When AgCl₆Cu (P312, no. 149) is calculated with vdW-DF2, the atomic volume is 23 Å³ per atom.
When FeHf₅Mn₄ (P4/mmm, no. 123) is calculated with r2SCAN (remark: doubtful), the atomic volume is 18 Å³ per atom.
When CGaV₃ (Pm3̄m, no. 221) (on the lattice of Ti3GaC) is calculated with HSE06, the density of states within about 0.2 eV of the Fermi energy is 0.244 states/eV per atom, the spin polarization around the Fermi energy is -15.66 %, the Hill shear modulus is 108.2 GPa, the Hill Young's modulus EH is 253.1 GPa, the C11 is 294.4 GPa and the C12 is 43.96 GPa.
When Mg₂Se₄SnZn (C2/m, no. 12) is calculated with HSE06, the calculated lowest direct band-gap energy E_dir is 1.925 eV.
When ClF₃K₂Pd (Amm2, no. 38) is calculated with HSE06, the calculated lowest direct band-gap energy E_dir is 3.397 eV.
When Al₃Co₆Hf₂Mo (P4/mmm, no. 123) (+3.6% biaxial strain in the (001) plane, other dimensions held) is calculated with MACE-MPA-0 (machine-learned potential) (remark: doubtful: it relaxed to a cell whose proportions differ from the given one's by over 8%), the E_strain is 36.56 meV per atom and the avg. in-plane stress (+ = tension) is 11.03 GPa.
When Fe₆SiSn (P4/mmm, no. 123) (+3.6% uniaxial strain along [110]) is calculated with v2-sregTM, the magnetic moment is 1.5 μ_B/atom.
We ran PBEsol on CoPd₅ (Cmmm, no. 65) and found that its magnetic moment is 0.6 μ_B/atom.
When Pb₃S₂Sn₃Te₄ (P4mm, no. 99) is calculated with r2SCAN, the reflectivity at 589 nm is 56.14 %, the refractive index n (λ = 589 nm) is 4.676, the extinction coefficient at 589 nm is 3.230, the refractive index n (λ = 193 nm) is 1.143 and the extinction coefficient at 193 nm is 1.587.
When C₂H₃AuClN (P2₁/m, no. 11) is calculated with r²SCAN+rVV10, the atomic volume is 13 Å³ per atom.
We ran r2SCAN on CCuNTe (P6₃mc, no. 186) and found that its CBM effective mass is 0.67 mₑ.
When Zn8S5Se2Te (P3m1) is calculated with PET-OMAD-S (machine-learned potential), the Hill shear modulus is 30.47 GPa, the Hill Young's modulus EH is 79.45 GPa, the C11 is 110.4 GPa, the C12 is 51.79 GPa, the C13 is 39.02 GPa and the C33 is 127.1 GPa.